Calculated properties

one substitutional niobium atom on the titanium sublattice 2.8 Å beneath the Si/Ti-terminated (131) facet of TiSi2 in the C54 structure, axes a < b < c by r2SCAN+rVV10 on rescaled rev-vdW-DF2 geometries (remark: the same calculation in rev-vdW-DF2 missed its lab check on pure metals) → substitution energy (Nb taken from solid Nb, Ti returned to solid Ti) -0.05 eV, segregation energy (from the like site 4.6 Å deep, negative if this site is favored) -0.01 eV
S_Mo defect 1.2 Å beneath the Si-terminated hexagonal MoSi2(10-11) surface, S relaxes off the site by rev-vdW-DF2 (remark: this method missed its lab check on pure metals) → substitution energy (S taken from gaseous H2S minus H2, Mo returned to solid Mo) 0.70 eV, segregation energy (from the like site 4.6 Å deep, negative if this site is favored) -3.00 eV
single Sn-for-Si substitution 5.0 Å under the mixed Ni–Si termination of NiSi(010), axes b < a < c by r2SCAN+rVV10 on rescaled rev-vdW-DF2 geometries (remark: the same calculation in rev-vdW-DF2 missed its lab check on pure metals) → substitution energy (Sn taken from solid α-Sn, Si returned to solid Si) 1.41 eV
Pd in place of one Zr atom 4.6 Å below the Si-terminated ZrSi2(021) surface, axes c < a < b by rev-vdW-DF2 (remark: this method missed its lab check on pure metals) → substitution energy (Pd taken from solid Pd, Zr returned to solid Zr) 2.91 eV